aqueous [Pb(NH3)5]²⁺, roughly square pyramidal, singlet by ωB97M-V/SMD//B3LYP-D4 with no outer waters -> lowest Wiberg bond order from Pb to ammonia 0.27, highest Wiberg bond order from Pb to ammonia 0.37